Simulation summary

r2SCAN gives an O atom (bonded to 1 In and 3 Zn; 2.94 Å from the defect) at an O vacancy (charge +2; the missing O was bonded to 1 In and 3 Zn; nearest metals Zn at 2.3 Å, Zn at 2.3 Å, Zn at 2.5 Å, In at 2.5 Å and Zn at 3.1 Å) in a-In-Zn-O (cation ratio In:Zn = 1:3) (remark: not checked against measurements; a learned potential made the glass; includes a lasting rearrangement of the glass; without the cell's charged background, about 0.2 eV higher per unit of positive charge; with the core hole its sign may differ) an initial-state O 1s core-level binding energy shift relative to the O average in the defect-free film of 0.08 eV and an initial-state O 1s core-level shift (CLS) from the same atom's binding energy in the pristine structure of 0.21 eV.
DD-RSH-CAM predicts that Ir incorporated on the Al sublattice in AlSb has a distance between Ir and its nearest neighbor Sb in the +2 charge state of 2.56 Å, an Ir displacement from the ideal lattice site, charge state +2 of 0.09 Å, a distance between Ir and its nearest neighbor Sb in the +1 charge state of 2.57 Å, an Ir displacement from the ideal lattice site, charge state +1 of 0.03 Å, a distance between Ir and its nearest neighbor Sb in the 0 charge state of 2.54 Å and an Ir displacement from the ideal lattice site, charge state 0 of 0.26 Å.
PBEsol ΔSCF on r2SCAN+rVV10 geometries predicts that a surface Hf atom (bonded to 6 O, and to Cl of the adsorbate; 1.1 Å below the adsorbate-free surface's top heavy atom) beside reacted AlCl3 (split into AlCl2 (on Hf and O) and Cl (on Hf)) on clean (001) face of HfO2 in the monoclinic phase (coverage 0.95 × 10¹⁴ cm⁻²) (remark: its lab check passed, but had no case like this; the surface is metastable, as it has a lower form; its calibration, in a metal, may not carry over; other products may be lower; less sure for a transition metal in a compound) has an EB(Hf 4f7/2) (adsorbate-free surface E_vac = 0, calibrated to one experimental line) of 21.91 eV.
ωB97X-D3(BJ) gives gaseous Hf(vinyl)(NMe2)3⁺ (doublet, cation of: tris(dimethylamido)(vinyl)hafnium) a Hirshfeld spin population per dimethylamido ligand (lowest value) of 0.00 and a maximum Hirshfeld spin population on a single dimethylamido ligand of 0.90.
r2SCAN+rVV10//rev-vdW-DF2 gives the reaction Hf(NH3)Cp2* → HfCp2* + NH3* on Hf/N-terminated HfN(100) (remark: this method puts whole depositions too far uphill) a reaction energy for separately adsorbed reactants and products of -0.06 eV.
B3LYP-D4/C-PCM gives the second intermediate in the aqueous cleavage of the Si-Ge bond of SiF3-Ge(GeH3)3 (a cluster model of SiGe) by HF (3 further explicit waters, etchant at 1 mol/L, associative path; at this point: with the bond broken and a new group on the center) a distance between the central Si and the leaving Ge of 4.154 Å.
transition-state theory with Eckart tunneling on ωB97M-V//ωB97X-D3(BJ) predicts that the gas-phase protolysis Rh(CH2CHCH2)3 + CH3C(O)OH → Rh(CH2CHCH2)2(CH3C(O)O) + CH3CHCH2 (remark: this method missed its lab check on rates; part of the path wasn't followed, so the barrier may be higher) has a log10 rate constant (cm3 molecule-1 s-1, 100 °C, high-P limit) of -22.3, a log10 rate constant (cm3 molecule-1 s-1, 200 °C, high-P limit) of -20.9, a log10 rate constant (cm3 molecule-1 s-1, 300 °C, high-P limit) of -20.0 and a log10 rate constant (cm3 molecule-1 s-1, 400 °C, high-P limit) of -19.3.
HSE06 on r2SCAN geometries gives Ti_Ga at the Ga core of the 30° Shockley partial dislocation in GaAs (F-43m) (Burgers vector 1/6⟨112⟩, line along ⟨110⟩, glide plane (111), core structure: glide set, with its core atoms paired along the line, one defect per 16.0 Å of line) (remark: not checked against measurements) a stable q (core site, EF − EV = Eg/2) of 0.00 e, a ground-state charge of the defect in bulk material away from the dislocation, EF at the middle of the band gap of 0.00 e, a charge transition level ε(+1/0) in the bulk, relative to the VBM of 0.29 eV and a charge transition level ε(0/-1) in the bulk, relative to the VBM of 1.17 eV.
r2SCAN+rVV10//rev-vdW-DF2 gives SiH2I2 on CH3O-covered, Si-terminated NbSi2(10-12) (CH3O coverage 7.8 nm⁻²) (in-plane cell area 1.53 nm²) (remark: the same calculation in rev-vdW-DF2 missed its lab check on clean surfaces; the surface itself rearranges; it may split as it lands; an adsorbate has partly split; an adsorbed state may be short-lived; it binds differently on the clean surface) a shift in adsorption energy vs. the clean surface (positive if weaker) of 1.21 eV.
r2SCAN+rVV10 on rescaled rev-vdW-DF2 geometries gives substitutional Rh at the Ta site 1.3 Å below the Al-terminated Al3Ta(110) surface (remark: the same calculation in rev-vdW-DF2 missed its lab check on pure metals) a formation energy of substitutional Rh on the Ta site (referenced to the elemental solids) of -0.14 eV and an impurity segregation energy, E(this site) − E(same site type 4.0 Å deep) of 0.13 eV.
HSE06-D3//r2SCAN+rVV10 gives PH3 on fluorinated α-Al2O3(1-102) with 8.2 nm⁻² terminal F and 8.2 nm⁻² bridging F (intact molecule, surface coverage 0.82 nm^-2) (remark: not checked against measurements; the surface is metastable, as it has a lower form; a bond of the surface opens) an adsorption energy, defined as E(adsorbate/surface) − E(surface) − E(free adsorbate) of -0.64 eV.
r2SCAN gives the Pd–vacancy pair (V_Ta–Pd_Ta) in α-Ta (lowest-energy structure on the migration pathway) (remark: the same calculation in PBEsol missed its lab check) a relaxation volume of -12.1 Å^3.
PBEsol ΔSCF on r2SCAN+rVV10 geometries gives an O atom (in a molecule with no bond to the surface; bonded to H and C; accepting an H bond from O, donating an H bond to O; one of 2 alike) of intact adsorbed ethylene glycol on low-cristobalite SiO2 (101) facet terminated by single silanols at 4.9/nm² (coverage 0.61 × 10¹⁴ cm⁻²) (remark: not checked against measurements) a core-level O 1s binding-energy shift (relative to O bonded to H and C in gaseous glycol, a mean over 2 such atoms) of 0.10 eV.
PBE0-D3(BJ)/SMD//B3LYP-D4 predicts that the aqueous cleavage of the Si-Si bond of SiHF-Si on an edge of a ten-atom cage cut from silicon and capped with H, as on a (100) face (a cluster model of silicon) by HF2⁻ with NH4⁺ (3 further explicit waters, etchant at 1 mol/L, its parts already together, associative path) (remark: this method missed its lab check; no saddle was found, so a constrained structure stands in for it) has a ΔG(TS2, Si–Si cleavage) vs. separated reactants at 25 °C of 65.0 kJ/mol.
rev-vdW-DF2 predicts that an ordered monolayer of the carboxylic acid C3H6O2 (R-COOH → RCOO* + ½ H2, R = ethyl) on clean Au(111) (packing density 4.58 molecules/nm², 1 per supercell) (remark: without the herringbone reconstruction) has an average number of bonds formed with the substrate of 2 per molecule and an average O–Au bond length (molecule–surface) of 2.24 Å.
r2SCAN+rVV10 predicts that the etch step *Zn + *OH + HF(g) + HF(g) → *Zn-F + HF(g) + H2O(g) (HF turning OH into H2O, with a second HF as the proton's relay) on hydroxylated wurtzite ZnO(10-10), with 3.0 terminal OH, 3.0 bridging OH and 3.0 H2O per nm² (simulation cell of 1.34 nm²) (remark: the saddle covers only a later part of the step) has a dipole change Δμ per cell along the outward surface normal (TS minus starting surface) of -0.28 e Å.
r2SCAN gives an O atom (bonded to 1 In and 3 Zn; 3.94 Å from the defect) at an O vacancy (charge +2; the missing O was bonded to 2 In, 1 Ga and 1 Zn; nearest metals In at 2.0 Å, Ga at 2.1 Å, In at 2.6 Å, Zn at 2.8 Å and Zn at 3.2 Å) in amorphous In-Ga-Zn oxide (In:Ga:Zn = 3:1:2) (remark: such values missed their lab check; a learned potential made the glass; includes a lasting rearrangement of the glass; the sign means little, as η is near 1) a ¹⁷O quadrupolar coupling constant C_Q of 2.75 MHz and a η (EFG) of 0.94.
rev-vdW-DF2 gives the reaction Co(CO)3(NO)* → Co(CO)3* + NO* on Co/Si-terminated CoSi2(110) (remark: this method puts whole depositions too far uphill; a bond is so stretched that an adsorbate may be little more than its pieces; a ligand is bound by another atom than usual) a reaction energy for separately adsorbed reactants and products of -0.41 eV.
r2SCAN ΔSCF gives a La–Ga defect pair (La_Hf–Ga_Hf) in ordered Hf0.5Zr0.5O2 (Pc) (polar orthorhombic phase, Hf and Zr in alternate (001) planes, charge -2, atom: Ga with 5 O at 1.91 to 2.29 Å, part of the defect) (remark: such values missed their lab check, which had only other elements) a Ga 2p core-level binding energy shift relative to substitutional Ga on the Hf site in charge state -1 of -0.07 eV, a Ga 2p initial-state CLS vs. Ga_Hf (q = -1) of -0.05 eV and a final-state relaxation contribution to the Ga 2p BE shift (reference: Ga on the Hf sublattice at charge -1) of -0.02 eV.
r2SCAN with a full core hole predicts that an O atom (neighbours Zn at 1.95 Å (which has 4 O), In at 2.12 Å (4 O), In at 2.15 Å (4 O), Zn at 2.26 Å (4 O); 2.56 Å from the defect) at an O vacancy (charge 0; the missing O was bonded to 1 In, 1 Ga and 2 Zn; nearest metals Ga at 1.6 Å, Zn at 1.7 Å, In at 2.1 Å, Zn at 2.6 Å and Ga at 3.3 Å) in amorphous phase of In-Ga-Zn-O with 1:1:4 cation stoichiometry (broadening of 1 eV, energy axis shifted so the ZnO peak matches experiment) (remark: such values missed their lab check; a learned potential made the glass) has a X-ray absorption onset E_onset at the O K edge (0.25 Mb criterion) of 531.43 eV, an absorption-weighted mean photon energy ⟨E⟩ at the O K edge from 528 to 548 eV of 538.27 eV, an oxygen K-edge absorption peak energy (1st of 3 peaks) of 533.0 eV, an O K-edge XAS peak position (peak 2 of 3) of 535.7 eV and an energy of the 3rd of 3 peaks in the O K-edge XAS spectrum of 545.9 eV.
r2SCAN gives a Ga atom (with a share of the trapped electrons; neighbours O at 1.80, 1.92 and 2.10 Å; nearest metal Ga at 2.45 Å; 1.82 Å from the defect) at an O vacancy holding one H (charge -1; as H on metal; the missing O was bonded to 1 In and 2 Ga; nearest metals Ga at 1.3 Å, Ga at 1.8 Å, In at 2.4 Å, Ga at 3.1 Å and Ga at 3.6 Å) in a-In-Ga-O (cation ratio In:Ga = 1:5) (remark: a learned potential made the glass; the structure isn't a minimum in HSE06; it may ionize in a larger cell; metals trap two of the electrons, and in HSE06 such forms are almost never as stable as charge +1) a s-electron gain inside the atomic sphere vs. the same atom with no defect of 0.17.
r2SCAN with half a core hole gives an O atom (neighbours In at 2.04 Å (which has 6 O), In at 2.07 Å (5 O), In at 2.18 Å (6 O)) in amorphous phase of In-Ga-Zn-O with 4:1:1 cation stoichiometry (undefected host, quenched structure no. 6, broadening width 1 eV, energies corrected to reproduce the experimental peak in ZnO) (remark: such values missed their lab check; a learned potential made the glass) a X-ray absorption onset E_onset at the O K edge (0.25 Mb criterion) of 531.19 eV, an absorption-weighted mean photon energy ⟨E⟩ at the O K edge from 528 to 548 eV of 537.96 eV, an oxygen K-edge absorption peak energy (1st of 2 peaks) of 533.5 eV and an O K-edge XAS peak position (peak 2 of 2) of 539.9 eV.
LAK on r2SCAN geometries gives an O atom (bonded to 1 In, 1 Ga and 2 Zn at 1.81 to 2.27 Å) in amorphous phase of In-Ga-Zn-O with 1:4:1 cation stoichiometry (defect-free, melt-quenched sample 4) (remark: such values missed their lab check; a learned potential made the glass) a ¹⁷O quadrupolar coupling constant C_Q of 3.62 MHz.
r2SCAN gives P on Ge's site next to interstitial O in diamond-cubic Ge (Fd-3m) (at the measured lattice, charge +1, Cs symmetry) an O-P bond distance at the defect in the 64-site cell with one k-point of 1.570 Å and a net integrated spin magnetization of 0 μ_B.